Calculated properties

Gd7TmMo12O48 [Cm, monoclinic] was studied in DFT (r2SCAN) (remark: 4f moments left out; the magnetic order is undecided), where its net spin moment equals 0.1 Bohr magnetons per atom.

C2F4 [P21/c, monoclinic] was studied in r2SCAN+rVV10, where its net spin moment equals 0.0 Bohr magnetons per atom.